When NiSn (No. 59) is calculated with HSE03, the lowest zone-center optical phonon frequency (negative if imaginary) is 78.29 1/cm. When Cs₃AgBr₂ (No. 139) is calculated with r2SCAN meta-GGA, the lowest zone-center optical phonon frequency (negative if imaginary) is 18.26 1/cm.